{"formula": "cubic spinel zinc orthogermanate", "sg": "Fd-3m", "xc": "mBJ", "electron effective mass [electron masses]": 0.34}
{"formula": "Sn2PtSe6", "sg": "R-3", "xc": "HSEsol", "electron effective mass [electron masses]": 0.73}
{"formula": "Li2TlAsSe2S2", "sg": "Fmm2", "xc": "MS-PBEl", "remark": "doubtful: it relaxed to a cell whose proportions differ from the given one's by over 8%", "electron effective mass [electron masses]": 1.01}
{"formula": "Al2SSe2", "sg": "Imm2", "xc": "HISS", "electron effective mass [electron masses]": 0.37}
{"formula": "zinc telluride", "sg": "R-3m", "case": "2D form, 1L", "xc": "HISS", "electron effective mass [electron masses]": 0.12}
{"formula": "BeCdZnTe3", "sg": "P3m1", "xc": "mBEEF", "electron effective mass [electron masses]": 0.14}
{"formula": "Sn5Ge3O8", "sg": "Pmm2", "xc": "LDA", "remark": "doubtful: the gap is so narrow that the bands may be inverted", "electron effective mass [electron masses]": 0.25}
{"formula": "dicalcium germanate", "sg": "Fddd", "xc": "HSE06", "electron effective mass [electron masses]": 0.42}
{"formula": "Rb2ZrSb2", "sg": "Ibam", "xc": "r²SCAN", "remark": "doubtful", "electron effective mass [electron masses]": 1.36}
{"formula": "In3BP4", "sg": "Pmm2", "xc": "r2SCAN+D3(BJ)", "electron effective mass [electron masses]": 0.30}
{"formula": "Cs2NH5", "sg": "Cm", "xc": "r²SCAN", "electron effective mass [electron masses]": 0.94}
{"formula": "cadmium dibromide", "sg": "R-3m", "case": "2D form, 1L", "xc": "MVS", "electron effective mass [electron masses]": 0.41}